Computed values

compound  space group  system  functional  remark  result
Mg2MnRuAl2  #65  -  PBEsol  -  density of states within about 0.4 eV of the Fermi level 0.599 states/eV per atom; spin polarisation near the Fermi level -35.83 %; highest zone-centre vibration of the computed cell 388.5 cm⁻¹; largest spin moment on one atom 2.727 μB; energy of mixing from MgRuAl and MgMnAl in the Pmmm structure -16.51 meV/atom
Sc2ZrPt3  Immm  -  PBEsol  -  density of states within about 0.4 eV of the Fermi level 0.505 states/eV per atom
Cu4AlGaS6  #8  -1.2% biaxial strain in the (001) plane  HISS  -  density of states within about 0.4 eV of the Fermi level 0.360 states/eV per atom; energy relative to the unstrained cell 2.189 meV/atom; mean in-plane stress, positive in tension -1.686 GPa
AgC2SeSO6F6  #1  -  HSEsol  -  density of states within about 0.4 eV of the Fermi level 0.115 states/eV per atom
TaNbW2Mo8  #2  +2.4% biaxial strain in the (100) plane  r2SCAN  -  density of states within about 0.4 eV of the Fermi level 0.477 states/eV per atom; mean in-plane stress, positive in tension 9.527 GPa
Ba3Ti2S7  #139  on the lattice of Ba3Hf2S7  PBEsol  -  density of states within about 0.4 eV of the Fermi level 0.260 states/eV per atom
WZnAl2  #69  -  PBEsol  doubtful: it relaxed to a cell whose proportions differ from the given one's by over 8%  density of states within about 0.4 eV of the Fermi level 0.104 states/eV per atom
HfRh2Ga  #71  -  SG4  -  density of states within about 0.4 eV of the Fermi level 0.285 states/eV per atom
AuAl  #129  -  PBEsol  -  density of states within about 0.4 eV of the Fermi level 0.276 states/eV per atom
Al3GaN2As2  Cmm2  -  HISS  -  density of states within about 0.4 eV of the Fermi level 0.068 states/eV per atom
MgMoSe4  C2/c  -  r²SCAN+rVV10  -  density of states within about 0.4 eV of the Fermi level 0.336 states/eV per atom; highest zone-centre vibration of the computed cell 332.9 cm⁻¹
CuPdAu7  #149  -  PBEsol  -  density of states within about 0.4 eV of the Fermi level 0.318 states/eV per atom; shear modulus (Hill average) 29.37 GPa; Young's modulus (Hill average) 83.46 GPa; highest zone-centre vibration of the computed cell 178.1 cm⁻¹; energy of mixing from Pd2Au7 and Cu2Au7 in the P-31m structure -4.912 meV/atom; Poisson's ratio (Hill average) 0.421
Ag4SnGe  P1  -  HSEsol  -  density of states within about 0.4 eV of the Fermi level 0.280 states/eV per atom; energy of mixing from Ag2Sn and Ag2Ge in the C2/m structure -1.759 meV/atom
Zr6Al2GaC3  #12  -3% biaxial strain in the (001) plane, other dimensions held  PBEsol  -  density of states within about 0.4 eV of the Fermi level 0.453 states/eV per atom; energy relative to the unstrained cell 33.14 meV/atom; mean in-plane stress, positive in tension -11.03 GPa
CdNSe2S  #2  -  r²SCAN+D3(BJ)  -  density of states within about 0.4 eV of the Fermi level 0.183 states/eV per atom; highest zone-centre vibration of the computed cell 779.7 cm⁻¹; energy of mixing from CdNSe3 and CdNS3 in the R-3 structure -5.113 meV/atom
monteponite (cadmium(II) oxide)  -  -  rev-vdW-DF2  -  density of states within about 0.4 eV of the Fermi level 0.319 states/eV per atom; highest zone-centre vibration of the computed cell 379.2 cm⁻¹
Y2ScPt6Pd3  #12  +0.75% biaxial strain in the (010) plane  SOGGA11  -  density of states within about 0.4 eV of the Fermi level 0.703 states/eV per atom; energy relative to the unstrained cell 1.474 meV/atom; mean in-plane stress, positive in tension 2.086 GPa
Fe4ZnGa3Al4  #44  -  PBEsol  doubtful: the average over energy may be far from the value at the Fermi level itself, and can even change the other way  density of states within about 0.4 eV of the Fermi level 0.672 states/eV per atom
MgPd2Sb  Immm  -  BLYP  -  density of states within about 0.4 eV of the Fermi level 0.341 states/eV per atom
Fe2CoPt6Ni3  #12  -  optPBE-vdW  -  density of states within about 0.4 eV of the Fermi level 1.130 states/eV per atom; spin polarisation near the Fermi level -53.61 %; largest spin moment on one atom 3.111 μB; energy of mixing from FePt2Ni and CoPt2Ni in the P4/mmm structure 3.699 meV/atom
CaCdGa3  #22  -  PBEsol+D3(BJ)  -  density of states within about 0.4 eV of the Fermi level 0.218 states/eV per atom
Ga5Sb3N6As2  P3m1  -  r2SCAN  doubtful: this method may have relaxed the cell to another structure than the given one  density of states within about 0.4 eV of the Fermi level 0.206 states/eV per atom
nickel disilicide  #225  -  LDA  -  density of states within about 0.4 eV of the Fermi level 0.273 states/eV per atom
CaAgSn  #5  -  MS2  -  density of states within about 0.4 eV of the Fermi level 0.324 states/eV per atom
Ba2Ga3Si  #191  -3% biaxial strain in the (11-20) plane  HSE06  -  density of states within about 0.4 eV of the Fermi level 0.372 states/eV per atom; energy relative to the unstrained cell 17.90 meV/atom; mean in-plane stress, positive in tension -3.556 GPa
Cu3C  R-3c  on the lattice of Ni3C  r²SCAN+rVV10  -  density of states within about 0.4 eV of the Fermi level 0.474 states/eV per atom
Mg3Y6Al2In  Immm  -  MS0  -  density of states within about 0.4 eV of the Fermi level 0.544 states/eV per atom
niobium diselenide  #194  -  HSE06+D3(BJ)  -  density of states within about 0.4 eV of the Fermi level 0.479 states/eV per atom
Co6ZnGaSi4  #191  -  r2SCAN  -  density of states within about 0.4 eV of the Fermi level 0.570 states/eV per atom; spin polarisation near the Fermi level -50.78 %; largest spin moment on one atom 0.724 μB
ordered CGe0.5Si2.5  #25  -  rev-vdW-DF2  -  density of states within about 0.4 eV of the Fermi level 0.076 states/eV per atom
Rh3Pt3Au2Zn4  #139  -2.4% uniaxial strain along [001]  LDA  -  density of states within about 0.4 eV of the Fermi level 0.721 states/eV per atom
ordered YSi0.5Ge0.5  #38  -  GAM  -  density of states within about 0.4 eV of the Fermi level 0.497 states/eV per atom; energy of mixing from YSi and YGe in the Cmcm structure 30.16 meV/atom